Simulation summary

orthorhombic NiSi (space group Pnma), random distribution of Ge on the Si sublattice, 12.0 defects per 100 lattice sites, i.e. 24% of the Si sublattice; PBEsol; shortest distance from Ge to the nearest Ge: 2.74 Å; shortest distance from Ge to the nearest Si: 2.68 Å; shortest distance from Ge to the nearest Ni: 2.30 Å; shortest distance from Si to the nearest Si: 2.62 Å; shortest distance from Si to the nearest Ni: 2.24 Å; shortest distance from Ni to the nearest Ni: 2.57 Å
pair of neutral Ar and Se atoms in vacuum, zero of energy at infinitely separated atoms, lowest electronic state obtained; scalar-relativistic ωB97M-V (remark: not checked against measurements); interaction energy (0.2 Å apart): 11289.9 eV; interaction energy (0.25 Å apart): 6908.3 eV; interaction energy (0.3 Å apart): 4482.6 eV; interaction energy (0.35 Å apart): 3074.4 eV; interaction energy (0.4 Å apart): 2211.1 eV; interaction energy (0.45 Å apart): 1627.6 eV
unsupported (101) nanosheet comprising 6 cationic layers of t-HfO2 (P42/nmc), indexed on a 3.6 × 3.6 × 5.2 Å cell, bare, doped with 1 La for Hf and 1 interstitial H per 45 Å² cell, dopants in the second cation layer; r2SCAN on r2SCAN+rVV10 geometries (remark: the same calculation in r2SCAN+rVV10 missed its lab check; the doped film is only metastable; the doped film is only metastable with the dopants in the middle); segregation energy from the film's middle (negative if favorable): -0.873 eV per La
low-density amorphous InGaZnO4 (5.53 g/cm³), Ga atom (bonded to 5 O; 3.89 Å from the defect) at an O vacancy holding two H (charge 0; as two H on metals; the missing O was bonded to 1 In, 1 Ga and 1 Zn; nearest metals Zn at 2.6 Å, In at 2.6 Å, Ga at 2.7 Å, Zn at 2.9 Å and Zn at 3.2 Å); LAK on r2SCAN geometries (remark: such values missed their lab check; a learned potential made the glass); quadrupole coupling C_Q of ⁷¹Ga: 10.9 MHz
gaseous Nb(NtBu)Cl2, name: (tert-butylimido)dichloroniobium; ωB97M-V without VV10//ωB97X-D3(BJ); dipole moment: 2.43 D
reaction Zn(N(CH3)2)(C2H5)* → Zn(N(CH3)2)* + C2H5* on W(110); r2SCAN+rVV10//rev-vdW-DF2 (remark: this method puts whole depositions too far uphill); reaction energy (each species adsorbed separately): -0.85 eV
SiH2(NMe2)2 adsorbed on bare monoclinic ZrO2(-111), undissociated, 0.75 molecules/nm²; r2SCAN+rVV10; net Bader charge on the adsorbate: 0.19 e; vacuum level shift on adsorption: -0.45 eV
zinc-blende GeSi, substitutional Ir on the Si site (Ir_Si); r2SCAN; Bader charge of the Ir atom (defect charge +1): -0.66 e; Bader charge of the Ir atom (defect charge 0): -0.73 e; Bader charge of the Ir atom (defect charge -1): -0.79 e
reaction Ti(cyclo[CCHCHCHCHCH])(C6H6)* → Ti(C6H6)* + cyclo[CCHCHCHCHCH]* on Al-terminated γ-TiAl(110); r2SCAN+rVV10//rev-vdW-DF2 (remark: the same calculation in rev-vdW-DF2 missed its lab check; the program warned about an electronic state; the slab's lower magnetic state isn't used); activation barrier from the adsorbed reactant: 0.22 eV
4H-SiC (space group P63mc), Cl on C's site, 4H polytype, charge 0, spin 1/2, on the hexagonal site of C, about Cs symmetry, nucleus: C with 4 Si at 1.83 to 1.90 Å, 1.83 Å from the atom with the most spin; r2SCAN on HSE06 geometries; net spin on the atom (in its Voronoi cell): 0.032 electrons
the reaction Ru(dmbd)(CO)3* → Ru(CH3C(CH)C(CH2)CH3)(CO)3* + H* on Ru(0001) precovered with 3.8 NH per nm², 1.59 nm² cell, dmbd: 2,3-dimethylbutadiene; harmonic transition-state theory on r2SCAN+rVV10//rev-vdW-DF2 (remark: the same calculation in rev-vdW-DF2 missed its lab check on clean surfaces' barriers; DFT didn't follow the whole path; may be too fast, as any rise to the separated fragments isn't counted); log10 of the forward rate constant in s⁻¹ (200 °C): 9.6; log10 of the forward rate constant in s⁻¹ (300 °C): 10.4; log10 of the forward rate constant in s⁻¹ (400 °C): 10.9; log10 of the reaction probability per collision from the gas (300 °C, if the layer doesn't block it): 0.0
hydroxylated anatase TiO2(001) surface (4.7 terminal OH/nm²), C atom (in C4H12N2Ti; bonded to 3 H and N; one of 4 alike) of the adsorbed product of the step O-H* + O-Ti(NMe2)3* → (O)2Ti(NMe2)2* + HNMe2 (earlier: Ti(NMe2)4 binds at O-H and loses NMe2 as HNMe2), surface concentration Γ = 0.78 nm⁻²; HSE06 ΔSCF on r2SCAN+rVV10 geometries (remark: its lab check passed, but had no case like this; the real surface's full reconstruction is left out; the product may have lower forms); core-level C 1s binding energy (from the vacuum level of the adsorbate-free surface, calibrated to one measured line): 291.03 eV